Task: estimate the r2SCAN-D4//PBE0-D3(BJ) result for the gas-phase reaction Cu(hfac)2(CO) → Cu(hfac)2 + CO (hfac: hexafluoroacetylacetonato) (remark: this method missed its lab check; a ligand is only loosely held).
Answer: bond dissociation energy at 298 K (as an enthalpy) 13.7 kJ/mol

Task: estimate the optB88-vdW//rev-vdW-DF2 result for the reaction Ru(C6H6)* → Ru(cyclo[CCHCHCHCHCH])* + H* on Al-terminated RuAl(100) (remark: the same calculation in rev-vdW-DF2 missed its lab check).
Answer: forward activation barrier from the adsorbed reactant 2.23 eV

Task: estimate the LAK + Boltzmann transport with a constant mean free path result for C14 Laves phase KAu2 (P63/mmc) (r2SCAN structure) (remark: the same calculation in r2SCAN missed its lab check).
Answer: apparent Hall density at T = 295 K based on the magnitude of the average RH 2.82 ×10²² cm⁻³ and Hall mobility μH at 295 K per nanometer of mean free path 1.09 cm²/(V s)

Q: What does B2GP-PLYP-D3(BJ)//ωB97X-D3(BJ) give for gaseous Fe(PF3)3⁻ (quartet, anion of: tris(trifluorophosphine)iron) (remark: a ground state's spin is unsure; spin-contaminated)?
A: The electronic energy difference E(doublet) − E(quartet) is 0.10 eV.

Q: What does r2SCAN+rVV10 give for the reaction MoCl5 → MoCl4* + Cl* at a full inhibitor layer of phenol (bound by phenol → C6H5O* + ½ H2; 2.6 per nm²) on bare Mo(110) slab (simulation cell cross-section 1.54 nm²) (remark: not checked against measurements; the adsorbed precursor is ionized, so this holds only at about one per cell)?
A: The reaction barrier from the adsorbed state is 0.49 eV.

Task: estimate the PBE0-D3(BJ)//ωB97X-D3(BJ) result for the gas-phase dissociative ionization e⁻ + SeHPh → SeH + Ph⁺ + 2 e⁻ (remark: not checked against measurements).
Answer: thermochemical threshold at 0 K 11.40 eV

Task: estimate the HSE06 result for Mg_{Hf} in baddeleyite-type HfO2 (q = -1, S = 1/2, approximately C1 symmetry) (remark: this charge is never the stable one).
Answer: integrated spin density summed over all Hf sites -0.03 electrons, integrated spin density summed over all Mg sites 0.00 electrons and integrated spin density summed over all O sites 1.03 electrons

Task: estimate the optB88-vdW//rev-vdW-DF2 result for CH3C(CH3)O/TiN(100) with mixed N/Ti termination (remark: the same calculation in rev-vdW-DF2 missed its lab check).
Answer: Ead (negative = bound) -1.14 eV and formation energy w.r.t. CH4(g) + H2O(g) + H2(g) 1.67 eV

Task: estimate the transition-state theory on rev-vdW-DF2//r2SCAN+rVV10 result for the reaction HfCl4 → HfCl3* + Cl* at a full inhibitor layer of 3-hexyne (bound by hexyne → C6H9* + ½ H2; 3.4 per nm²), less one molecule per cell, on bare Co(0001) slab (lateral cell area 1.47 nm², under 10 Pa of gas) (remark: not checked against measurements; from a constrained structure, not a true saddle; the top may be a constrained point on the way into the layer; with estimated vibrations).
Answer: Arrhenius activation energy at 250 °C, relative to the adsorbed state 0.24 eV, common logarithm of the forward reaction rate coefficient (per second, from the adsorbed state) at 250 °C 11.2, log10 of the rate constant of the reverse reaction in s⁻¹ at 250 °C 10.5 and log10 of the forward rate per site in s⁻¹ at 250 °C, ignoring the reverse reaction 3.1

Task: estimate the HSE06 on r2SCAN geometries result for an O atom (bonded to 1 In, 1 Ga and 2 Zn; 3.10 Å from the defect) at interstitial H (charge -1; as H on metal; nearest metals Zn at 1.7 Å, In at 2.0 Å, Zn at 2.1 Å, Ga at 2.7 Å and Ga at 3.4 Å) in a-InGaZnO4 obtained at a quenching rate of 270 K ps⁻¹ (remark: such values missed their lab check; a learned potential made the glass; usually not the lowest form at this charge).
Answer: ¹⁷O quadrupolar coupling constant C_Q -2.38 MHz

Q: What does harmonic transition-state theory on optB88-vdW//rev-vdW-DF2 give for the splitting of adsorbed SiCl4 into adsorbed SiCl3 and one chlorine adatom on the silicon-terminated (10-11) plane of hexagonal MoSi2 (remark: the same calculation in rev-vdW-DF2 missed its lab check on barriers)?
A: The log10 of the forward rate coefficient in s⁻¹ at 200 °C is 3.3, the log10 of the forward rate coefficient in s⁻¹ at 300 °C is 4.9, the log10 of the forward rate coefficient in s⁻¹ at 400 °C is 6.0, the log₁₀(k_−1/s⁻¹), reverse step, per site with θ = 1 for each reacting adsorbate, T = 300 °C is -1.5 and the log₁₀ of the surface reaction probability per collision from the gas phase at 300 °C is -6.5.

Task: estimate the RPBE//r2SCAN+rVV10 result for the removal of one surface atom as SiH2(g) on clean (2×2) adatom-reconstructed Si(111) surface, with rest atoms, after uptake of 3.9 H atoms/nm² (1.53 nm^2 surface supercell) (remark: not checked against measurements; an upper bound).
Answer: ΔE_removal at the most favorable site found, with any ligands drawn from the surface 4.56 eV

Q: What does transition-state theory on optB88-vdW//r2SCAN+rVV10 give for the reaction O-H* + HfCpCl3 → O-Hf(C5H5)Cl2* + HCl (HfCpCl3 = trichloro(cyclopentadienyl)hafnium) at a full inhibitor layer of acetic acid (bound by AcOH + OH* → C2H3O2* + H2O; 3.4 per nm²), less one molecule per cell, on a-SiO2 with a surface OH coverage of 4.1 per nm² (lateral cell area 1.45 nm², under 10 Pa of gas) (remark: not checked against measurements; one patch of a glass that a learned potential made; the slab has a lower form; with estimated vibrations)?
A: The log10 of the site-normalised net rate (s⁻¹) at 150 °C, parallel reactions not considered is 4.0, the log10 of the site-normalised net rate (s⁻¹) at 250 °C, parallel reactions not considered is 3.4 and the log10 of the site-normalised net rate (s⁻¹) at 350 °C, parallel reactions not considered is 2.8.

Task: estimate the r2SCAN+rVV10 result for a top Sn atom (originally bonded to 5 O and 1 F) carrying 2 Cl (the surface has 2 F fewer) on fluorinated rutile SnO2(110) (9.3 F/nm²) (1.29 nm^2 surface supercell) (remark: a state may be metastable; sensitive to the slab's thickness).
Answer: Sn Bader charge 2.42 e, overall QTAIM (Bader) charge of the ligands -1.05 e, outward movement of the Sn atom 0.81 Å, minimum Sn-surface bond length 2.08 Å and number of bonds still linking the Sn atom to the surface 4

Q: What does ωB97M(2)//PBE0-D3(BJ) give for the gas-phase reaction Hf(MeCp)(OMe)3 → Hf(MeCp)(OMe)2 + OMe (remark: not checked against measurements)?
A: The bond dissociation energy at 298 K (as an enthalpy) is 467.6 kJ/mol.

Q: What does CCSD(T)//PBE0-D3(BJ) give for the gas-phase reaction ZnH(NEt2) → Zn(NEt2) + H?
A: The bond dissociation energy at 298 K (as an enthalpy) is 352.5 kJ/mol.